Task: estimate the r2SCAN's bands fitted to HSE06's (with spin-orbit coupling) result for Cu2BeSiTe4 (I-42m, #121).
Answer: E_g used (HSE06+SOC) 0.62 eV

Q: What does r2SCAN's bands fitted to HSE06's (with spin-orbit coupling) give for SnP2Se3S3 (R3, #146)?
A: The E_g used (HSE06+SOC) is 1.51 eV.